DFT results

Within PBE, Na2LiF3 (P-3m1) (+1% biaxial strain in the (0001) plane) is found to have a lattice strain Δd/d0 of the (0001) planes of -0.584 %.

Within PBEsol, MgHgS2 (R3m, #160) ((0001) plane strained biaxially by -1.2%) is found to have a lattice strain Δd/d0 of the (0001) planes of 1.149 %.

InGaAl4N6 (P3m1, #156) ((0001) plane strained biaxially by -0.75%) was studied in PBEsol, where its lattice strain Δd/d0 of the (0001) planes equals 0.412 %.

InGaZnO4 (R3m, #160) ((0001) plane strained biaxially by +1.6%) was studied in PBE, where its lattice strain Δd/d0 of the (0001) planes equals -1.525 %.